Computed values

Task: estimate the TM result for Ti$_3$Ru$_4$Ni$_2$Al$_3$ [P$\bar{3}$m1].
Answer: spin polarization near the Fermi level 9.77 % and largest local spin magnetic moment μ$_{spin}$ 0.339 μ_B

Q: What does HSEsol give for Ca$_2$Ti$_2$As$_2$OCl$_2$ [I4/mmm] (biaxially strained by +1.5% in the (001) plane)?
A: The net magnetic moment μ is 0.21 Bohr magnetons per atom.

Q: What does DFT (r2SCAN) give for Ta$_8$Mo [I4/mmm]?
A: The elastic modulus C$_{33}$ is 314.4 GPa, the elastic modulus C$_{44}$ is 66.80 GPa, the Voigt-Reuss-Hill Poisson ratio ν$_{VRH}$ is 0.348, the aggregate compressional wave velocity V$_P$ is 4.346 km/s, the transverse elastic wave velocity in the polycrystal is 2.100 km/s and the Debye temperature Θ$_D$ from the average sound velocity is 269.5 K.

Q: What does HISS give for Mn$_2$C [P6$_3$/mmc]?
A: The elastic modulus C$_{33}$ is 821.1 GPa, the elastic modulus C$_{44}$ is 232.9 GPa, the Voigt-Reuss-Hill Poisson ratio ν$_{VRH}$ is 0.223, the aggregate compressional wave velocity V$_P$ is 9.080 km/s, the transverse elastic wave velocity in the polycrystal is 5.421 km/s and the Debye temperature Θ$_D$ from the average sound velocity is 881.2 K.